DFT (r2SCAN) predicts that Pd$_{2}$TiSb (palladium titanium antimonide) (space group P4/mmm) has a mean interband ε2 from 800 to 2500 nm of 36.
DFT (r2SCAN) gives BaMgRu$_{2}$Ge$_{2}$ (barium magnesium ruthenium germanide) (space group P4mm) a mean interband ε2 from 800 to 2500 nm of 20.
DFT (r2SCAN) gives Ti$_{3}$Ta$_{2}$B$_{6}$ (titanium tantalum boride) (space group Cmmm) a mean interband ε2 from 800 to 2500 nm of 24.
DFT (r2SCAN) predicts that Y3RhPd2InSn2 (space group Amm2) has a mean interband ε2 from 800 to 2500 nm of 18.
DFT (r2SCAN) gives Ag3Au2Sn (space group Fddd) a mean interband ε2 from 800 to 2500 nm of 47.
DFT (r2SCAN) predicts that KCoOsP$_{2}$ (potassium cobalt osmium phosphide) (space group I-4m2) has a mean interband ε2 from 800 to 2500 nm of 6.7.
DFT (r2SCAN) gives Y$_{4}$ScRu$_{5}$ intermetallic (space group P4/mmm) a mean interband ε2 from 800 to 2500 nm of 10.
DFT (r2SCAN) gives Fe$_{3}$Al (triiron aluminide) (space group I4/mmm) a mean interband ε2 from 800 to 2500 nm of 24.
DFT (r2SCAN) predicts that Zr$_{2}$Au$_{3}$Al$_{4}$ intermetallic (space group Cmce) has a mean interband ε2 from 800 to 2500 nm of 37.
DFT (r2SCAN) gives Nb$_{3}$WIr$_{4}$ intermetallic (space group Pmmm) a mean interband ε2 from 800 to 2500 nm of 26.
r²SCAN+rVV10 gives SrAg$_{2}$AlSe$_{4}$ (strontium silver aluminum selenide) (space group I222) a mean interband ε2 from 800 to 2500 nm of 5.8.
DFT (r2SCAN) predicts that NiIrGe$_{2}$ (nickel iridium germanide) (space group Pmn2$_{1}$) has a mean interband ε2 from 800 to 2500 nm of 21.
DFT (r2SCAN) gives Rh$_{3}$In intermetallic (space group I4/mmm) a mean interband ε2 from 800 to 2500 nm of 66.
DFT (r2SCAN) gives ScPd$_{5}$ intermetallic (space group Cmmm) a mean interband ε2 from 800 to 2500 nm of 38.
DFT (r2SCAN) gives Hf$_{2}$BiSb (hafnium bismuth antimonide) (space group P4mm) a mean interband ε2 from 800 to 2500 nm of 15.
DFT (r2SCAN) predicts that Hf$_{6}$CoBi$_{2}$ intermetallic (space group P-62m) has a mean interband ε2 from 800 to 2500 nm of 30.
DFT (r2SCAN) gives Zr3Ru2In (space group P4/mmm) a mean interband ε2 from 800 to 2500 nm of 38.
DFT (r2SCAN) predicts that ZrCo$_{2}$B$_{2}$ (zirconium cobalt boride) (space group P2$_{1}$/m) has a mean interband ε2 from 800 to 2500 nm of 41.
DFT (r2SCAN) predicts that Sc$_{2}$Ni$_{2}$Sn$_{3}$ intermetallic (space group Cmcm) has a mean interband ε2 from 800 to 2500 nm of 32.
DFT (r2SCAN) gives MoAs$_{2}$ (molybdenum diarsenide) (space group C2/m) a mean interband ε2 from 800 to 2500 nm of 20.
DFT (r2SCAN) gives YZnGe (yttrium zinc germanide) (space group P6$_{3}$/mmc) a mean interband ε2 from 800 to 2500 nm of 17.
DFT (r2SCAN) gives Pd$_{6}$Au$_{2}$Zn intermetallic (space group C2/m) a mean interband ε2 from 800 to 2500 nm of 48.
DFT (r2SCAN) gives Mg$_{3}$Pd$_{4}$Au intermetallic (space group Pmmm) a mean interband ε2 from 800 to 2500 nm of 34.
DFT (r2SCAN) predicts that La2Ru5Si4 (space group Fmmm) has a mean interband ε2 from 800 to 2500 nm of 29.
DFT (r2SCAN) predicts that Sc2NiGe3 (space group Cm) has a mean interband ε2 from 800 to 2500 nm of 44.
DFT (r2SCAN) gives Ba$_{2}$Pt$_{4}$AgSb$_{3}$ (barium platinum silver antimonide) (space group P-4m2) a mean interband ε2 from 800 to 2500 nm of 19.
r²SCAN+rVV10 gives La$_{4}$PdTe$_{3}$ (lanthanum palladium telluride) (space group Cmmm) a mean interband ε2 from 800 to 2500 nm of 17.
DFT (r2SCAN) predicts that CaGa$_{3}$Ge (calcium gallium germanide) (space group Cm) has a mean interband ε2 from 800 to 2500 nm of 27.
DFT (r2SCAN) gives Sc$_{3}$Nb$_{2}$C$_{4}$ (scandium niobium carbide) (space group C2/m) a mean interband ε2 from 800 to 2500 nm of 21.
DFT (r2SCAN) gives Sc2InSn2 (space group P4/mbm) a mean interband ε2 from 800 to 2500 nm of 35.
DFT (r2SCAN) gives Rh$_{6}$Ir$_{2}$Zn intermetallic (space group C2/m) a mean interband ε2 from 800 to 2500 nm of 120.
DFT (r2SCAN) predicts that NiPd2Pt2 (space group R-3m) has a mean interband ε2 from 800 to 2500 nm of 56.